Computed values

crystal; case; functional; remark; result
amorphous InGaZnO4 (cooled at 270 K/ps); "In atom (bonded to 5 O; to 6 O without the defect; 3.96 Å from the defect) at an O vacancy holding one H (charge -1; as H on metal; the missing O was bonded to 2 In and 1 Ga; nearest metals Zn at 1.7 Å, In at 2.0 Å, In at 2.5 Å, Zn at 3.0 Å and Ga at 3.5 Å)"; DFT (r2SCAN); "such values missed their lab check, which had only other elements; a learned potential made the glass; it may ionize in a larger cell; metals trap two of the electrons, and in HSE06 such forms are almost never as stable as charge +1"; "¹¹⁵In nuclear quadrupole coupling constant (C_Q) -110 MHz; asymmetry parameter η of the electric field gradient tensor 0.87"
amorphous In2O3; In atom (bonded to 5 O at 2.12 to 2.18 Å), defect-free, quenched sample 1; r²SCAN with semicore states; "such values missed their lab check, which had only other elements; a learned potential made the glass; the sign means little, as η is near 1"; ¹¹⁵In nuclear quadrupole coupling constant (C_Q) 169 MHz
amorphous 5:1:3 indium-gallium-zinc oxide; "In atom (bonded to 6 O; 3.24 Å from the defect) at an O vacancy holding one H (charge +1; as H on metal; the missing O was bonded to 3 In and 1 Ga; nearest metals Ga at 1.8 Å, In at 2.2 Å, In at 2.3 Å, In at 2.3 Å and In at 3.4 Å)"; LAK on r²SCAN geometries; "such values missed their lab check, which had only other elements; a learned potential made the glass"; ¹¹⁵In nuclear quadrupole coupling constant (C_Q) 250 MHz
amorphous 4:2:3 indium-gallium-zinc oxide; "In atom (bonded to 5 O; 3.88 Å from the defect) at interstitial H (charge -1; as a hydroxyl; nearest metals Zn at 2.5 Å, In at 2.5 Å, In at 2.5 Å, In at 2.7 Å and Zn at 2.9 Å)"; HSE06 on r²SCAN geometries; "such values missed their lab check, which had only other elements; a learned potential made the glass; it may ionize in a larger cell; metals trap two of the electrons, and in HSE06 such forms are almost never as stable as charge +1"; ¹¹⁵In nuclear quadrupole coupling constant (C_Q) 232 MHz